LaTi2O5 (space group Pmmn) by r2SCAN+U -> average atomic basin volume of lanthanum from Bader analysis 18.1 Å³, average atomic basin volume of titanium from Bader analysis 8.2 Å³, average atomic basin volume of oxygen from Bader analysis 14.7 Å³